Calculated properties

Within harmonic transition-state theory on rev-vdW-DF2, the elementary step COH* + * → CO* + H* on Co(0001) (remark: this method missed its lab check on barriers) is found to have a log10 of the forward rate constant in s⁻¹ at 200 °C of 3.8, a log10 of the forward rate constant in s⁻¹ at 300 °C of 5.4, a log10 of the forward rate constant in s⁻¹ at 400 °C of 6.5 and a 300 °C reverse rate constant per site at unit coverages, log10(k/s⁻¹) of -3.2.

Within ωB97M-V//ωB97X-D3(BJ), the reaction RuO2Cl2⁺(g) → RuOCl2(g) + O⁺(g) (remark: not checked against measurements; a ground state's spin is unsure) is found to have a dissociation energy D_0 of 6.72 eV.

the C2F4 + H⁺ + 2e⁻ channel in the electron ionization of gas-phase CHF2CF2 (parent molecule: 1,1,2,2-tetrafluoroethyl radical) was studied in PBE0-D3(BJ)//ωB97X-D3(BJ) (remark: not checked against measurements), where its thermochemical threshold Eth(0 K) equals 15.75 eV.

Within hybrid DFT (HSE06), a complex of a substitutional Sb impurity at the Si site and a Ge vacancy defect (Sb_Si–Vac_Ge) in zinc-blende SiGe (an ordered alloy, net spin 0 μB at charge -1 and 1 μB at charge -2) (remark: it has rearranged away from the named sites; the same atoms are lower as another defect) is found to have a double acceptor level (−2/−1) above Ev of 0.58 eV and a double acceptor level (−2/−1) below Ec of 0.51 eV.

Within ωB97M-V//ωB97X-D3(BJ), gaseous SnO2 (name: tin dioxide) is found to have an O 2p component of the MO hosting the attached electron after geometry relaxation of the anion of 65 %, a Sn 5s component of the MO hosting the attached electron after geometry relaxation of the anion of 19 %, a Sn 5p component of the MO hosting the attached electron after geometry relaxation of the anion of 10 %, a weight of the relaxed anion's excess-electron orbital outside the span of the occupied free-atom shells of 5 % and a r.m.s. radius of the attached electron's orbital in the geometry-optimised anion of 1.9 Å.

The removal of one surface atom as GaCl(g) on GaAs(110) surface carrying 1.5 adsorbed chlorine atoms per nm², with no adsorbates beforehand (1.35 nm² cell) was studied in RPBE//r2SCAN+rVV10 (remark: not checked against measurements; an upper bound), where its removal energy of the most easily removed site found, with surface species providing any ligands equals 1.34 eV.

Within r2SCAN+rVV10, a freestanding (100)-oriented HfO2 thin film 4 cation layers thick, cut from the ferroelectric orthorhombic Pca2_1 phase (polar axis c, with 2 H2O taken up on each face per 25 Å² cell) (remark: not checked against measurements) is found to have a bulk-normalized polar displacement at the slab center (component along the bulk polarization) of 103 %, an absolute in-plane polar displacement of the cations with respect to the anions at mid-film of 0.295 Å and a magnitude of the out-of-plane cation–anion polar displacement at the film center of 0.000 Å.

the gas-phase dissociation ZrF2(NMe2)2⁺ → ZrF2(NMe2) + NMe2⁺ was studied in ωB97M-V//ωB97X-D3(BJ) (remark: not checked against measurements; a ground state's spin is unsure; the ion is taken intact, though it has a lower isomer), where its dissociation energy D_0 equals 4.91 eV.